{"formula": "SnZrSiO6", "sg": "P2", "xc": "PBE", "electron band mass [mₑ]": 1.06}
{"formula": "BaHgO2", "sg": "R-3m", "case": "+1.6% uniaxial deformation along [1-100]", "xc": "PBE", "electron band mass [mₑ]": 0.58}
{"formula": "AlB5N6", "sg": "P-62m", "case": "-1.5% uniaxial deformation along [1-100]", "xc": "r2SCAN", "electron band mass [mₑ]": 0.73}
{"formula": "anatase HfO2", "sg": "I41/amd", "case": "-0.5% equibiaxial strain in (001)", "xc": "PBEsol", "electron band mass [mₑ]": 0.59}
{"formula": "lanarkite-type Pb2MoO5", "case": "+2% uniaxial deformation along [010]", "xc": "LAK", "electron band mass [mₑ]": 1.10}
{"formula": "Ga3SbN4", "sg": "Cm", "xc": "r2SCAN", "electron band mass [mₑ]": 0.36}
{"formula": "ScInGaN3", "sg": "P3m1", "case": "-1.6% biaxial strain in the (10-10) plane", "xc": "PBEsol", "remark": "doubtful", "electron band mass [mₑ]": 0.38}
{"formula": "Ag3IBr2", "sg": "P-3m1", "xc": "r2SCAN", "electron band mass [mₑ]": 0.21}
{"formula": "BaPbHf2O6", "sg": "P4/mmm", "xc": "PBE", "remark": "doubtful", "electron band mass [mₑ]": 0.84}
{"formula": "SiO2", "sg": "Cc", "xc": "r2SCAN", "electron band mass [mₑ]": 0.55, "measured": "SiO2 (amorphous): electron mass 0.5 m_e (film, tunnelling effective mass, thermally grown thin oxide, Fowler-Nordheim tunnelling)"}
{"formula": "Sc3GaAlN5", "sg": "I4mm", "case": "-0.75% equibiaxial strain in (001)", "xc": "r2SCAN", "electron band mass [mₑ]": 0.27}
{"formula": "ordered Sn0.75Si0.25O2", "sg": "Cmmm", "xc": "BLYP", "electron band mass [mₑ]": 0.21}